Calculated properties

compound, symmetry, system, theory, remark, result
RuSrTeO₆, P312, -, MACE-MPA-0+D3(BJ) (machine-learned potential), -, lowest zone-center optical phonon frequency (negative if imaginary) 120.2 cm⁻¹
BiLuO₄, C2/c, -, GGA-PBEsol, -, bulk elastic modulus 144 GPa
CsRbK2Cd4As4, C2/m, -1.2% uniaxial strain along [001], GGA-PBEsol, -, strain energy Es 0.873 meV per atom; uniaxial stress σ (positive in tension) -0.781 GPa
W₂LaSi₂C, P4/mmm, -, GGA-PBEsol, without LO-TO splitting, highest Γ-point phonon frequency 621 cm⁻¹
Mg2AsP3, C2, -, WC, doubtful: it includes the strain energy of another functional's geometry, formation energy -0.37 eV atom⁻¹
TiGe, P6₃/mmc, -, AM05, without LO-TO splitting, highest Γ-point phonon frequency 323 cm⁻¹
PdLaAs, F-43m, same cell size and shape as LaPdSb, B1WC, -, calculated min. direct gap 0.921 eV
Ac₂Cs₂SeS₃, Pm, -, GGA-PBEsol, -, isotropic shear modulus μ (Hill approximation) 18.99 GPa; Young's modulus (Voigt–Reuss–Hill average) 48.36 GPa; maximum zone-centre phonon frequency ω_max of the modelled cell 227.4 cm⁻¹; mixing energy relative to CsAcS₂ and CsAcSe₂ in the R-3m structure 3.061 meV per atom; Poisson's ratio (Voigt–Reuss–Hill average) 0.274; polycrystalline longitudinal elastic wave velocity vl 3.372 km/s